| formula | space group | case | theory | remark | result |
|---|---|---|---|---|---|
| zinc-blende ZnTe | - | Ta$_{\mathrm{i}}$ defect, in the growth limit that most favours this defect | r2SCAN+rVV10 with HSE06 band edges | - | ΔH$_f$ (E$_F$ = E$_{VBM}$ + E$_g$/2) 4.18 eV |
| MgScGaO4 | Imma | Sc on Ga's site, in the growth that favours it most | r2SCAN with HSE06 band edges | - | ΔH$_f$ (E$_F$ = E$_{VBM}$ + E$_g$/2) 0.29 eV |
| rhombohedral Ga$_3$O$_3$(PO$_4$) | R3m | H$_{\mathrm{i}}$ defect | r2SCAN with HSE06 band edges | - | charge-state transition level (−/+) referenced to the VBM 4.44 eV; charge-state transition level (−/+) under the CBM 0.99 eV |
| tetragonal Fe$_4$Ge | I4/m | V$_{\mathrm{Fe}}^{0}$ defect, iron chemical potential at its upper limit | r²SCAN | - | ΔE$_f$ 1.31 eV |
| (010)-oriented monoclinic Sr$_2$YbTaO$_6$ surface | P2$_1$/c | terminated by O over O and SrO | r²SCAN | - | sphere-integrated magnetic moment of the topmost ytterbium atoms 0.86 μ_B |
| CdZnSe2 | I-42d | interstitial Cd | r2SCAN+rVV10 with HSE06 band edges | further charges may be stable | no-phonon line energy for hole trapping by the defect in charge state +1 1.69 eV; relaxation energy for hole capture in charge state +1 0.37 eV; emission peak energy for radiative hole capture in charge state +1 1.33 eV; full width at half maximum of the emission band at 300 K for hole capture at charge +1 0.33 eV |
| orthorhombic ScTaO$_4$ (scandium tantalate) | Pnc2 | Mg$_{\mathrm{Sc}}$ defect | r2SCAN with HSE06 band edges | further charges may be stable | charge-state transition level (0/+) referenced to the VBM 0.78 eV; charge-state transition level (0/+) under the CBM 4.46 eV; charge-state transition level (−/0) referenced to the VBM 0.97 eV; charge-state transition level (−/0) under the CBM 4.27 eV |
| YCuW2O8 | P-1 | zirconium dopant on an yttrium site (Zr_Y) | r2SCAN with HSE06 band edges | further charges may be stable | number of unpaired electrons in the +1 charge state 0.00; number of unpaired electrons in the 0 charge state 1 |
| monoclinic SbAs$_3$Se$_6$ | P2$_1$/m | Sn$_{\mathrm{Sb}}$ defect, in the growth limit that most favours this defect | r2SCAN+rVV10 with HSE06 band edges | - | ΔH$_f$ (E$_F$ = E$_{VBM}$ + E$_g$/2) 0.20 eV |
| rhombohedral ordered LiTa$_{0.75}$Nb$_{0.25}$O$_3$ | R3 | V$_{\mathrm{O}}$ defect, 9b position, fractional coordinates 0.05, 0.34, 0.61 | HSE | further charges may be stable | charge-state transition level (+/2+) referenced to the VBM 4.13 eV; charge-state transition level (+/2+) under the CBM 1.06 eV; charge-state transition level (0/+) referenced to the VBM 4.51 eV; charge-state transition level (0/+) under the CBM 0.68 eV |
| (010)-oriented monoclinic Cs$_3$NaPt$_2$(CN)$_8$·3H$_2$O surface | C2/c | terminated by Pt$_2$C$_8$N$_6$ over 2 N | r2SCAN+rVV10 | - | surface energy per unit area 0.26 J/m^2 |
| (100)-oriented tetragonal La$_5$AgZn$_4$ surface | P4/mmm | terminated by AgZn (out of AgZn$_4$) over 5 La and, on the other side, terminated by 3 Zn (out of AgZn$_4$) over 5 La | r²SCAN | - | avg. surface energy γ$_s$ 1.08 J/m^2; mean surface stress (f$_{xx}$ + f$_{yy}$)/2 (tension positive) 0.4 N/m |
| LaMoAsO | P4/nmm | (102) surface, ending in MoO over As | r²SCAN | - | out-of-plane displacement of outer molybdenum atoms (positive away from the slab centre) -0.60 Å; out-of-plane displacement of outer oxygen atoms (positive away from the slab centre) 0.08 Å |
| (0001)-oriented hexagonal YAgSn surface | P6$_3$mc | terminated by half a plane of Y over Sn | r²SCAN | - | E$_{vac}$ − E$_F$ 2.72 eV |
| (310)-oriented monoclinic Bi$_3$O$_5$ surface | C2/m | terminated by BiO over Bi | r²SCAN | - | E$_{vac}$ − E$_F$ 3.73 eV |
| orthorhombic CsErZnSe$_3$ | Cmcm | Zr$_{\mathrm{Er}}$ defect | r2SCAN+rVV10 with HSE06 band edges | - | no-phonon line energy for hole trapping by the defect in charge state 0 1.99 eV; relaxation energy for hole capture in charge state 0 0.33 eV; average phonon energy ⟨ħω⟩ for hole trapping at a defect of charge 0 22 meV; lower limit of the Huang-Rhys parameter for hole capture at q = 0 14.8; classical hole capture barrier from the configuration coordinate diagram (initial charge 0) 2.07 eV; emission peak energy for radiative hole capture in charge state 0 1.65 eV |